Computed values

formula & space group & case & theory & calculated bandgap [eV] & experiment \\
\hline
Pb$_{3}$SnS$_{3}$Se & #160 & (11$\bar{2}$0) surface plane, 4.2 Å thick layer & DFT (PBEsol) & 1.5 & - \\
Zr$_{6}$Zn$_{5}$In & #71 & (001) surface plane, 13.1 Å thick layer & hybrid DFT (HSE06) & 0.0 & - \\
Bi$_{2}$Ge$_{2}$O$_{7}$ & #12 & - & M06 & 3.8 & - \\
Cd$_{3}$Zn$_{3}$S$_{4}$Se$_{2}$ & #5 & (100) surface plane, 12.1 Å thick layer & r2SCAN+SOC & 2.1 & - \\
orthorhombic CoSe$_{2}$ & - & (010) surface plane, 8.6 Å thick layer & hybrid DFT (HSE06) & 0.0 & bulk CoSe2 (phase not stated): band gap = 0 eV (a metal, no gap) \\
TaPt & #123 & (101) surface plane, 9.2 Å thick layer & hybrid DFT (HSE06) & 0.0 & bulk TaPt (phase not stated): band gap = 0 eV (a metal, no gap) \\
Ti$_{2}$NbGe$_{6}$ & #21 & (001) surface plane, 6.7 Å thick layer & hybrid DFT (HSE06) & 0.0 & - \\
B4TeSe3S4 & P1 & - & DD-r2SCANH & 3.2 & - \\
ordered Si$_{1.5}$Ge$_{0.5}$C & #31 & (110) surface plane, 8.9 Å thick layer & DFT (PBEsol) & 0.0 & - \\
Nb$_{4}$N$_{5}$ & #87 & - & DFT (LDA) & 0.0 & - \\
SnSbTe$_{3}$ & #11 & two-dimensional structure, 1L nanosheet & r2SCAN+SOC & 0.0 & - \\
TiV$_{3}$ & #129 & - & DFT (LDA) & 0.0 & - \\